First-principles data

Ba2Ag5Al5 [Amm2]
functional: r²SCAN
formation energy of the most stable exchange antisite pair: 0.00 eV

CuAlSeS [I2_12_12_1]
functional: r²SCAN
formation energy of the most stable exchange antisite pair: 1.33 eV

RuAsTe [P2_1/c]
functional: r2SCAN+rVV10
formation energy of the most stable exchange antisite pair: 0.60 eV

La4AgTe3 [P2/c]
functional: r²SCAN
formation energy of the most stable exchange antisite pair: 0.04 eV

Mn5Ge [Cmmm]
functional: r²SCAN
formation energy of the most stable exchange antisite pair: 0.72 eV

MgZrN2 [I41/amd]
functional: r²SCAN
formation energy of the most stable exchange antisite pair: 0.41 eV

CuScS2 [Pnma]
functional: r²SCAN
formation energy of the most stable exchange antisite pair: 1.62 eV

Mg4Rh5In [P4/mmm]
functional: r²SCAN
formation energy of the most stable exchange antisite pair: -0.47 eV

Cu2ZnSiSe4 (copper zinc silicon selenide) [Pmn2_1]
functional: r²SCAN
formation energy of the most stable exchange antisite pair: 0.18 eV

RbCu2VS4 [Ama2]
functional: r²SCAN
remark: another defect is cheaper
formation energy of the most stable exchange antisite pair: 2.47 eV

MgGa2SiN4 [I-42m]
functional: r²SCAN
formation energy of the most stable exchange antisite pair: 0.53 eV

Ag2TeBr6 [R-3]
functional: r2SCAN+rVV10
formation energy of the most stable exchange antisite pair: 1.46 eV